First-principles data

Task: estimate the r2SCAN ΔSCF on HSE06 geometries result for an N atom (bonded to 2 Si at 1.73 to 1.74 Å and 1 Ga at 1.88 Å; 0.0 Å from the defect's centre; 1.1 Å into the amorphous Si3N4 from the interface at the Ga face (0001) of GaN) at an N dangling bond (backed by two Si and one Ga) (charge -1; 1.1 Å into the amorphous Si3N4 from the interface at the Ga face (0001) of GaN) in a stack of Si3N4 on polar-face GaN (remark: atoms' shifts narrowly missed their lab check; one small model of the interface).
Answer: N 1s binding energy shift with respect to the same atom without the defect -2.29 eV